Computed values

r2SCAN run on a-InGaO (In:Ga = 1:5), Ga atom (with a share of the trapped electrons; neighbours O at 1.86, 1.89 and 1.91 Å; nearest metal Ga at 2.38 Å; 1.63 Å from the defect) at an O vacancy holding one H (charge -1; as H on metal; the missing O was bonded to 1 In and 2 Ga; nearest metals Ga at 1.4 Å, Ga at 1.6 Å, In at 2.4 Å, Ga at 2.8 Å and Ga at 3.4 Å) (remark: not checked against measurements; a learned potential made the glass; metals trap two of the electrons, and in HSE06 such forms are almost never as stable as charge +1; without the cell's charged background, about 0.2 eV higher per unit of positive charge; with the core hole its sign may differ) finished: initial-state Ga 1s binding-energy shift (relative to its element's mean in the defect-free film) = -0.17 eV, initial-state Ga 1s binding-energy shift (relative to the same atom without the defect) = -0.05 eV
transition-state theory with Eckart tunneling on ωB97M-V//ωB97X-D3(BJ) run on the gas-phase protolysis Mo(CH2CHCH2)Cp(CO)2 + HBr → MoCpBr(CO)2 + CH3CHCH2 (remark: this method missed its lab check on rates) finished: log10 of the rate constant in cm³ molecule⁻¹ s⁻¹ (100 °C, high-pressure limit) = -21.9, log10 of the rate constant in cm³ molecule⁻¹ s⁻¹ (200 °C, high-pressure limit) = -20.2, log10 of the rate constant in cm³ molecule⁻¹ s⁻¹ (300 °C, high-pressure limit) = -19.0, log10 of the rate constant in cm³ molecule⁻¹ s⁻¹ (400 °C, high-pressure limit) = -18.1